First-principles data

Within DFT-r2SCAN, CsZn4P3 (space group P4/mmm) is found to have an average on-site force constant of Cs of 27 N/m, an average on-site force constant of Zn of 77 N/m and an average on-site force constant of P of 122 N/m.